DFT results

Ti$_{3}$Ga/3C-SiC(100) Schottky contact; r²SCAN with HSE06 band edges (remark: this method failed its lab check); electron Schottky barrier 0.24 eV; hole Schottky barrier 1.98 eV
P63/mmc Dy(10-11) on R-3m CaGa2As2(11-20); r²SCAN+rVV10 with HSE06 band edges (remark: this method failed a lab check: a barrier's change between two metals on one substrate; 4f levels left out); electron Schottky barrier 0.71 eV; hole Schottky barrier -0.31 eV
Be$_{5}$Au/β-Ga$_{2}$O$_{3}$(100) Schottky contact; r²SCAN with HSE06 band edges (remark: this method failed its lab check); electron Schottky barrier -0.14 eV; hole Schottky barrier 4.33 eV
ScAu/4H-SiC(0001) Schottky contact; r²SCAN with HSE06 band edges (remark: this method failed its lab check); electron Schottky barrier 1.48 eV; hole Schottky barrier 1.66 eV
monolayer PdS2 on Sb(0001); r²SCAN+rVV10 with HSE06 band edges (remark: this method failed a lab check: a barrier's change between two contacts, against spectra); electron Schottky barrier 0.473 eV; hole Schottky barrier 1.764 eV
ScSi on α-Ga2O3(11-20); r²SCAN with HSE06 band edges (remark: this method failed its lab check); electron Schottky barrier 0.17 eV; hole Schottky barrier 4.46 eV
Os(10$\bar{1}$0)/hexagonal CdSe(10$\bar{1}$0) interface; r²SCAN+rVV10 with HSE06 band edges (remark: this method failed a lab check: a barrier's change between two metals on one substrate); electron Schottky barrier -0.26 eV; hole Schottky barrier 1.72 eV
SrSi/Si(111) Schottky contact, with interfacial P; r²SCAN with HSE06 band edges (remark: this method failed its lab check); electron Schottky barrier 0.56 eV; hole Schottky barrier 0.56 eV
Er2Pt on diamond(111); r²SCAN with HSE06 band edges (remark: this method failed its lab check; 4f levels left out); electron Schottky barrier 3.94 eV; hole Schottky barrier 1.35 eV
R-3m Bi(0001) on Pmc21 AlInN2(100) [wurtzite (11-20)]; r²SCAN+rVV10 with HSE06 band edges (remark: this method failed a lab check: a barrier's change between two metals on one substrate); electron Schottky barrier 0.80 eV; hole Schottky barrier 1.72 eV
Ti substituting for Pt at the PtSi(001)/Si(001) interface, 0.84×10¹⁴ per cm²; r2SCAN (remark: the Fermi level reaches a band edge; an idealized interface; this method failed its lab check); n-type SBH 0.69 eV; φ$_{B}$,p 0.09 eV
ZrW$_{2}$/6H-SiC(000$\bar{1}$) Schottky contact; r²SCAN with HSE06 band edges (remark: this method failed its lab check); electron Schottky barrier 2.15 eV; hole Schottky barrier 0.76 eV
ML ZrSe$_{2}$ contacted by TiTe$_{2}$; r²SCAN+rVV10 with HSE06 band edges (remark: this method failed a lab check: a barrier's change between two contacts, against spectra); electron Schottky barrier 0.276 eV; hole Schottky barrier 0.767 eV
Pm-3m FeRh(100) on P42/mnm CoF2(110); r²SCAN+rVV10 with HSE06 band edges (remark: this method failed a lab check: a barrier's change between two metals on one substrate); electron Schottky barrier 2.50 eV; hole Schottky barrier 2.47 eV
TiTe$_{2}$(0001)/GaAs(110) interface; r²SCAN+rVV10 with HSE06 band edges (remark: this method failed a lab check: a barrier's change between two metals on one substrate); electron Schottky barrier 0.98 eV; hole Schottky barrier 0.32 eV
Rh$_{2}$Ge/InAlP$_{2}$(001) Schottky contact; r²SCAN with HSE06 band edges (remark: this method failed a lab check: a barrier's change between two contacts on one III–V crystal; this method failed a lab check: a barrier's change between two nitrides or other such compounds on Si or Ge); electron Schottky barrier 1.24 eV; hole Schottky barrier 0.99 eV
ZrB$_{2}$(10$\bar{1}$1)/ZnO$_{2}$H$_{2}$(001) interface; r²SCAN+rVV10 with HSE06 band edges (remark: this method failed a lab check: a barrier's change between two metals on one substrate); electron Schottky barrier 0.67 eV; hole Schottky barrier 4.26 eV
Im-3m Cr(110) on Pm-3m RbAu(110); r²SCAN+rVV10 with HSE06 band edges (remark: this method failed a lab check: a barrier's change between two metals on one substrate); electron Schottky barrier -0.10 eV; hole Schottky barrier 0.28 eV
Fm-3m ThGe(100) on F-43m GaP(100); r²SCAN+rVV10 with HSE06 band edges (remark: this method failed a lab check: a barrier's change between two metals on one substrate); electron Schottky barrier 1.21 eV; hole Schottky barrier 1.01 eV
Ti$_{2}$AlN(0001)/BaCO$_{3}$(100) interface; r²SCAN+rVV10 with HSE06 band edges (remark: this method failed a lab check: a barrier's change between two metals on one substrate); electron Schottky barrier 2.05 eV; hole Schottky barrier 4.22 eV
Na/SiGe(110) Schottky contact; r²SCAN with HSE06 band edges; electron Schottky barrier 0.83 eV; hole Schottky barrier 0.21 eV
Pt$_{2}$Te$_{3}$/6H-SiC(0001) Schottky contact; r²SCAN with HSE06 band edges (remark: this method failed its lab check); electron Schottky barrier 0.67 eV; hole Schottky barrier 2.24 eV
V$_{3}$B$_{2}$/ZnTe(001) Schottky contact; r²SCAN with HSE06 band edges (remark: this method failed its lab check); electron Schottky barrier 1.21 eV; hole Schottky barrier 0.75 eV
a-Al$_{0.8}$Zn$_{0.2}$O$_{1.4}$/4H-SiC gate stack; r²SCAN with hybrid band edges (remark: a learned potential made the glass; this method failed a lab check: barrier for electrons); ΔE$_{c}$ (Al$_{0.8}$Zn$_{0.2}$O$_{1.4}$ relative to 4H-SiC) 0.254 eV